Simulation summary

Calculations on the gas-phase dissociative electron attachment e⁻ + VH(vinyl)3 → VH(vinyl)2 + C2H3⁻ with B2GP-PLYP-D3(BJ)//ωB97X-D3(BJ) (remark: not checked against measurements) yield a thermochemical threshold energy at 0 K of 1.76 eV. Calculations on the reaction Al(dmae)* + F* + Hdmae(g) → Al(dmae)2* + HF(g) (dmae = 2-dimethylaminoethoxide) at a top Al atom (originally bonded to 5 F) on α-AlF₃(01-12), 5c site (1.92 nm² cell) with ωB97M-V//r2SCAN+rVV10 (remark: not checked against measurements; a state may be metastable) yield a reaction energy of the ligand's uptake of -0.50 eV. With r2SCAN, we obtain for Co at the Σ7 (321)[-111] symmetric tilt grain boundary in fcc Ir (substituting for Ir 0.5 Å from the boundary plane, one solute atom per 0.83 nm²) (remark: this method missed its lab check) a segregation energy from a substitutional site in bulk Ir (negative if bound) of 0.01 eV. With HSE06, we obtain for interstitial Fe in theta-Al2O3 (C2/m) (in the lowest form on its migration path) (remark: the supercell may bias an open shell's anisotropy; not checked against measurements) a lowest principal value of the elastic dipole (positive if it expands the crystal) (charge +1, Fermi level at the valence band top) of 10.6 eV, a middle principal value of the elastic dipole (positive if it expands the crystal) (charge +1, Fermi level at the valence band top) of 14.4 eV and a highest principal value of the elastic dipole (positive if it expands the crystal) (charge +1, Fermi level at the valence band top) of 20.8 eV. With harmonic transition-state theory on RPBE//rev-vdW-DF2, we obtain for the reaction Hf(MeCp)(CH3)* → Hf(CH3)* + (MeCp)* on Si-terminated HfSi(210) (axes b < c < a) a log10 of the forward rate constant in s⁻¹ (200 °C) of -13.0, a log10 of the forward rate constant in s⁻¹ (300 °C) of -8.5, a log10 of the forward rate constant in s⁻¹ (400 °C) of -5.3 and a log10 of the backward rate constant in s⁻¹ (300 °C, per site at unit coverages) of 5.8. With r2SCAN, we obtain for Pt on the Zn site (Pt(Zn)) in wurtzite ZnO (P6₃mc) (charge -1, 1 unpaired electron, Pt relaxed off the site) an on-site force constant of Pt (softest direction) of 6.8 eV/Å², an on-site force constant of Pt (intermediate direction) of 8.4 eV/Å² and an on-site force constant of Pt (stiffest direction) of 21.1 eV/Å². With r2SCAN, we obtain for an O atom (bonded to 2 In and 1 Ga at 1.87 to 2.07 Å) in amorphous oxide of In and Ga in the atomic ratio 2:1 (defect-free, quenched sample 8) (remark: such values missed their lab check; a learned potential made the glass) a quadrupole coupling C_Q of ¹⁷O of 3.96 MHz and a field-gradient asymmetry η of 0.33. With r2SCAN+rVV10, we obtain for a 6-atom Fe cluster on α-cristobalite SiO2(101) with 2.4 OSiMe3 and 2.4 OH per nm² (lowest form found, unreacted with the surface) (remark: this method missed its lab check; may include a change of the surface itself; an atom lies within the surface; includes the cost of raising sunken adatoms to the surface; rests on an intact structure that is metastable against reacting with the surface) a binding energy per atom against isolated adatoms (positive if bound) of 1.89 eV and an energy to detach one atom as an isolated adatom of 2.53 eV.